Simulation summary

PBE gives LaPt5 (P6/mmm) (applied [1-100]–[11-20] shear of +1.8%) (remark: doubtful) an electronic density of states near the Fermi level (within about 0.2 eV) of 0.745 states/eV per atom. LDA gives CoMoNbRu (Pmmm) an electronic density of states near the Fermi level (within about 0.2 eV) of 1.039 states/eV per atom, an average vF of 4.633 10⁵ m/s, a VRH shear modulus G of 86.00 GPa, an E_VRH of 234.0 GPa, a ν (Hill average) of 0.360 and a longitudinal wave velocity of the polycrystalline aggregate of 6.127 km/s. LDA predicts that BNNiP (P-6m2) (biaxially strained by +1.2% in the (0001) plane) has an electronic density of states near the Fermi level (within about 0.2 eV) of 0.546 states/eV per atom, a strain energy Es of 6.914 meV atom⁻¹ and an avg. in-plane stress (+ = tension) of 7.145 GPa. rev-vdW-DF2 gives ZrTaInC (P-6m2) an electronic density of states near the Fermi level (within about 0.2 eV) of 0.358 states/eV per atom.